- orthorhombic BeLaRbSe3 [#63]: r2SCAN+rVV10 shifted to the HSE06 gap na(589 nm) 2.40, index of refraction for b-polarized light (589 nm) 2.23, index of refraction along c at a wavelength of 589 nm 2.41
- orthorhombic O5TaU [#17]: r2SCAN+U shifted to the HSE06 gap lowest photon energy with direct absorption coefficient α_dir ≥ 1 μm⁻¹ 3.69 eV, calculated onset–gap separation (E_onset − E_gap) 0.51 eV, lowest photon energy with direct absorption coefficient α_dir ≥ 10 μm⁻¹ 4.58 eV, direct absorption coefficient at 589 nm 0.00 per μm, ideal solar cell efficiency for a 0.5 μm thick absorber with direct absorption only 0.6 %